Simulation summary

We ran r2SCAN+U on cubic Cr2Al3Y3O12 in Ia-3d, No. 230 and found that its field gradient Vzz (Y) is -6.53 ×10²¹ V/m², its field gradient's asymmetry (Y) is 0.37, its field gradient Vzz (Al) is -1.55 ×10²¹ V/m², its field gradient's asymmetry (Al) is 0.00, its quadrupole coupling size (Al) is 5.48 MHz and its highest NQR line (Al) is 1.64 MHz.
We ran DFT-r2SCAN on SrGa2P2 in R-3m and found that its shear modulus is 49.3 GPa, its Young's modulus is 119 GPa, its Poisson ratio is 0.20, its density is 4.29 g/cm³, its hydrostatic bulk modulus is 66.6 GPa and its universal anisotropy index is 0.68.
We ran DFT-r2SCAN on rhombohedral Pd3Ge4 in R-3m, No. 166 and found that its resistivity times mean free path along worst axis is 16.5 ×10⁻¹⁶ Ω m².
When tetragonal Zn2Ir5SiB2 in P4/mbm, No. 127 is calculated with DFT-r2SCAN, the electrons per atom (filled shells, Ir 5d) is 8.1, the band centre from the Fermi level (filled shells, Ir 5d) is -3.84 eV, the electrons per atom (filled shells, Zn 3d) is 10, the band centre from the Fermi level (filled shells, Zn 3d) is -7.67 eV, the electrons per atom (filled shells, Si 3p) is 2.8 and the band centre from the Fermi level (filled shells, Si 3p) is -5.69 eV.
We ran DFT-r2SCAN on monoclinic NpMnLi2S4 in P2/m, No. 10 and found that its electron mass (along b) is 3.2 m_e and its electron mass (along c) is 12 m_e.
We ran r2SCAN+rVV10 on tetragonal PaF5 in I4/m, No. 87 and found that its mean Bader basin volume (Pa) is 15.6 Å³ and its mean Bader basin volume (F) is 14.9 Å³.
We ran r2SCAN+rVV10 on tetragonal AcPb2NaS4 in I4/mmm, No. 139 and found that its nearest neighbours (Ac–S) is 2.98 Å, its nearest neighbours (Na–S) is 2.98 Å and its nearest neighbours (Pb–S) is 2.98 Å.
When orthorhombic Pd3SrSb in Imma, No. 74 is calculated with DFT-r2SCAN, the mean Bader charge (Sr) is 1.47 e, the mean Bader charge (Pd) is -0.51 e and the mean Bader charge (Sb) is 0.07 e.